{"formula": "tetragonal Sn₂PbCdS₄", "sg": "P4/mmm", "xc": "DFT-r2SCAN", "density [g/cm^3]": 5.920, "average nearest-neighbor distance ⟨dNN⟩ [Å]": 2.885, "lattice parameter a [Å]": 5.771, "cell length c [Å]": 5.770, "average bond length from Sn to its 6 closest atoms [Å]": 2.886, "average bond length from Pb to its 6 closest atoms [Å]": 2.886}
{"formula": "monoclinic Sr₂AgAl", "sg": "P2₁/m", "xc": "DFT (LDA)", "volume [Å³/atom]": 29.9}